Simulation summary

Calculations on an O atom (bonded to 1 In and 2 Ga at 1.91 to 2.09 Å) in a-InGaZnO (In:Ga:Zn = 1:3:2) (defect-free, quenched sample 3) with HSE06 on r²SCAN geometries (remark: such values missed their lab check; a learned potential made the glass) yield a ¹⁷O NMR quadrupolar coupling parameter C_Q of 5.25 MHz.
Calculations on an O atom (bonded to 4 In at 2.14 to 2.23 Å) in a-InGaZnO (In:Ga:Zn = 10:1:1) (defect-free, quenched sample 4) with HSE06 on r²SCAN geometries (remark: such values missed their lab check; a learned potential made the glass) yield a ¹⁷O NMR quadrupolar coupling parameter C_Q of 1.47 MHz.
Calculations on an O atom (of a hydroxyl; neighbours Ga at 1.95 Å (which has 4 O), Zn at 1.96 Å (4 O), In at 2.43 Å (5 O); H at 1.082 Å; 1.08 Å from the defect) at interstitial H (charge -1; as a hydroxyl; nearest metals Zn at 2.4 Å, Ga at 2.5 Å, In at 2.6 Å, In at 2.7 Å and In at 2.8 Å) in amorphous In-Ga-Zn oxide (In:Ga:Zn = 5:1:3) with DFT (r2SCAN) (remark: such values missed their lab check; a learned potential made the glass; metals trap two of the electrons, and in HSE06 such forms are almost never as stable as charge +1; the sign means little, as η is near 1) yield a ¹⁷O NMR quadrupolar coupling parameter C_Q of 1.80 MHz and an EFG asymmetry parameter η of 0.66.
Calculations on an O atom (bonded to 2 Ga and 1 Zn; 3.31 Å from the defect) at an O vacancy holding two H (charge 0; as two H on metals; the missing O was bonded to 3 Ga; nearest metals Ga at 1.9 Å, Ga at 2.0 Å, Ga at 2.4 Å, Ga at 3.3 Å and Ga at 3.4 Å) in amorphous GaZnO_x (Ga/Zn = 2/1) with HSE06 on r²SCAN geometries (remark: such values missed their lab check; a learned potential made the glass; the sign means little, as η is near 1) yield a ¹⁷O NMR quadrupolar coupling parameter C_Q of 3.99 MHz.
Calculations on an O atom (bonded to 4 Zn at 1.92 to 1.99 Å) in amorphous InZnO_x (In/Zn = 1/1) (defect-free, quenched sample 4) with DFT (r2SCAN) (remark: such values missed their lab check; a learned potential made the glass) yield a ¹⁷O NMR quadrupolar coupling parameter C_Q of -1.12 MHz and an EFG asymmetry parameter η of 0.66.
With DFT (r2SCAN), we obtain for an O atom (bonded to 1 Ga and 2 Zn; 2.79 Å from the defect) at an O vacancy (charge 0; the missing O was bonded to 2 In and 2 Zn; nearest metals Zn at 1.7 Å, In at 1.7 Å, In at 2.3 Å, Zn at 3.0 Å and Ga at 3.5 Å) in a-InGaZnO (In:Ga:Zn = 1:1:2) (remark: such values missed their lab check; a learned potential made the glass; the structure isn't a minimum in HSE06) a ¹⁷O NMR quadrupolar coupling parameter C_Q of 4.68 MHz and an EFG asymmetry parameter η of 0.68.
With LAK on r²SCAN geometries, we obtain for an O atom (bonded to 1 In and 2 Ga at 1.84 to 2.21 Å) in amorphous InGaO_x (In/Ga = 1/2) (defect-free, quenched sample 2) (remark: such values missed their lab check; a learned potential made the glass) a ¹⁷O NMR quadrupolar coupling parameter C_Q of -2.78 MHz.
Calculations on an O atom (bonded to 2 In, 1 Ga and 1 Zn; 2.59 Å from the defect) at an O vacancy holding one H (charge -1; as H on metal; the missing O was bonded to 2 In and 1 Zn; nearest metals In at 2.0 Å, Zn at 2.3 Å, In at 2.5 Å, Ga at 2.8 Å and Ga at 3.4 Å) in amorphous In-Ga-Zn oxide (In:Ga:Zn = 3:2:1) with HSE06 on r²SCAN geometries (remark: such values missed their lab check; a learned potential made the glass; it may ionize in a larger cell; metals trap two of the electrons, and in HSE06 such forms are almost never as stable as charge +1) yield a ¹⁷O NMR quadrupolar coupling parameter C_Q of -3.57 MHz.
With HSE06 on r²SCAN geometries, we obtain for an O atom (bonded to 2 In and 2 Zn; 3.63 Å from the defect) at interstitial H (charge -1; as a hydroxyl; nearest metals Zn at 2.3 Å, Zn at 2.3 Å, Zn at 2.5 Å, In at 2.7 Å and In at 3.1 Å) in a-InGaZnO (In:Ga:Zn = 4:2:3) (remark: such values missed their lab check; a learned potential made the glass; it may ionize in a larger cell; metals trap two of the electrons, and in HSE06 such forms are almost never as stable as charge +1) a ¹⁷O NMR quadrupolar coupling parameter C_Q of -2.75 MHz.
With HSE06 on r²SCAN geometries, we obtain for an O atom (bonded to 1 In and 2 Ga; 2.43 Å from the defect) at interstitial H (charge -1; as a hydroxyl; nearest metals Ga at 2.4 Å, Ga at 2.7 Å, In at 2.7 Å, Ga at 2.8 Å and Ga at 3.1 Å) in amorphous In-Ga-Zn oxide (In:Ga:Zn = 2:1:1) (remark: such values missed their lab check; a learned potential made the glass; the structure isn't a minimum in HSE06; it may ionize in a larger cell; metals trap two of the electrons, and in HSE06 such forms are almost never as stable as charge +1) a ¹⁷O NMR quadrupolar coupling parameter C_Q of 5.27 MHz.
Calculations on an O atom (bonded to 3 In at 2.12 to 2.13 Å) in In₂O₃ (amorphous) (defect-free, quenched sample 4) with r²SCAN with semicore states (remark: such values missed their lab check; a learned potential made the glass) yield a ¹⁷O NMR quadrupolar coupling parameter C_Q of 2.62 MHz.
With LAK on r²SCAN geometries, we obtain for an O atom (bonded to 2 In and 1 Zn; 2.10 Å from the defect) at interstitial H (charge +1; as a hydroxyl; nearest metals Zn at 2.2 Å, Ga at 2.5 Å, In at 2.6 Å, In at 2.9 Å and In at 2.9 Å) in amorphous In-Ga-Zn oxide (In:Ga:Zn = 3:1:2) (remark: such values missed their lab check; a learned potential made the glass) a ¹⁷O NMR quadrupolar coupling parameter C_Q of 3.76 MHz.
With LAK on r²SCAN geometries, we obtain for an O atom (bonded to 1 In, 1 Ga and 2 Zn; to 2 In, 1 Ga and 1 Zn without the defect; 3.69 Å from the defect) at an O vacancy (charge +2; the missing O was bonded to 3 In; nearest metals In at 2.1 Å, In at 2.2 Å, In at 2.2 Å, Zn at 3.0 Å and In at 3.2 Å) in InGaZnO₄ (amorphous) (remark: such values missed their lab check; a learned potential made the glass) a ¹⁷O NMR quadrupolar coupling parameter C_Q of -3.98 MHz.
Calculations on an O atom (bonded to 4 In; 3.06 Å from the defect) at interstitial H (charge -1; as a hydroxyl; nearest metals In at 2.7 Å, In at 2.8 Å, In at 2.8 Å, In at 2.8 Å and In at 2.9 Å) in amorphous In-Zn oxide (In:Zn = 5:1) with HSE06 on r²SCAN geometries (remark: such values missed their lab check; a learned potential made the glass; metals trap two of the electrons, and in HSE06 such forms are almost never as stable as charge +1; includes a lasting rearrangement of the glass) yield a ¹⁷O NMR quadrupolar coupling parameter C_Q of -1.23 MHz.
Calculations on an O atom (bonded to 3 In at 2.05 to 2.14 Å) in a-InGaZnO (In:Ga:Zn = 4:1:1) (defect-free, quenched sample 4) with r²SCAN with semicore states (remark: such values missed their lab check; a learned potential made the glass) yield a ¹⁷O NMR quadrupolar coupling parameter C_Q of 2.16 MHz.
With LAK on r²SCAN geometries, we obtain for an O atom (bonded to 1 Ga and 3 Zn; 3.94 Å from the defect) at interstitial H (charge -1; as H on metal; nearest metals Zn at 1.6 Å, Zn at 1.9 Å, Zn at 2.6 Å, Zn at 2.8 Å and Zn at 2.9 Å) in a-InGaZnO (In:Ga:Zn = 1:1:4) (remark: such values missed their lab check; a learned potential made the glass; usually not the lowest form at this charge; includes a lasting rearrangement of the glass) a ¹⁷O NMR quadrupolar coupling parameter C_Q of 2.43 MHz.